VCoNi (space group Imm2, no. 44) / MACE-MPA-0 (machine-learned potential) (remark: doubtful: the cell and its end members may not have kept one structure) / energy relative to the composition-weighted average of VNi2 and VCo2 in their Immm forms 26.11 meV per atom